First-principles data

compound	case	functional	remark	result
cubic Y2O3	B replacing O	DD-RSH-CAM	an unsure finite-size correction	zero phonon line (hole capture at charge +4) 3.56 eV; relaxation energy (hole capture at charge +4) 1.27 eV; mean phonon energy (hole capture at charge +4) 53 meV; lower bound on the Huang Rhys factor (hole capture at charge +4) 24.0; classical barrier to nonradiative capture (hole capture at charge +4) 1.03 eV; emission peak if radiative (hole capture at charge +4) 2.29 eV
α-cristobalite SiO2(101) with 4.9 single silanols per nm²	reaction O-AlMe(OiPr)* + O3 → O-AlMe(OCMe2-OOOH)* (oxidant's insertion; following O-H* + AlMe2(OiPr) → O-AlMe(OiPr)* + CH4; the grafted Al is bonded to one O and one OH of the surface), 1.63 nm² cell	HSE06-D3(BJ)//r2SCAN+rVV10	not checked against measurements	adsorption energy before reaction (negative if bound) -0.28 eV; reaction energy (from the separated reactants to the product, at the best site found) -2.48 eV
Mo(110) (clean surface)	MoCl5 adsorbed on a full inhibitor layer of pyrrole (bound by pyrrole → C4H4N* + ½ H2; 4.6 per nm²), less one molecule per cell,, 1.54 nm² supercell	rev-vdW-DF2//r2SCAN+rVV10	not checked against measurements; the inhibitors move aside, over an unknown barrier	molecular adsorption energy (negative if bound) -2.95 eV
Si4O5N2 in the amorphous state	one H2O molecule, in the ring of 6 Si, 1 N and 5 O forming one cell's limiting constriction, whose centre lies 1.91 Å from the nearest atom of the undistorted network, shortest contact 1.88 Å for H···O	transition-state theory on r2SCAN+rVV10	not checked against measurements; a learned potential made the glass; may hold only below about 10^2 Pa; for the intact gas, which may also react with the glass; uncertain by an order of magnitude or more; a real film may be far more permeable	log10 of the permeability in mol/(m s Pa) (that cell's, dilute gas, 25 °C) -28.3